{"compound": "Si(100)-2×1 surface saturated with H–Si–Si–NH2 dimers, all oriented the same way within a row", "system": "Mo atom (in Cl2MoO; bonded to O and 2 Cl, and to 2 N of the surface) of reacted MoO2Cl2 (split into Cl2MoO (on N) and O (on Si)), surface coverage 0.85 nm⁻²", "method": "r2SCAN ΔSCF on r2SCAN+rVV10 geometries", "remark": "not checked against measurements; other products may be lower; less sure for a transition metal in a compound", "initial-state Mo 3d5/2 binding-energy shift vs. Mo bound to 2 O and 2 Cl in MoO2Cl2(g) [eV]": -3.70}